Computed values

At the r²SCAN+U+rVV10 level, orthorhombic MoSe₂Cl₁₂ (Fdd2, No. 43) shows a site moments (Mo) of 1.42 μB.
According to r²SCAN, monoclinic SnAgLa₂ (P2₁/m, No. 11) has a site moments (Sn) of -0.03 μB.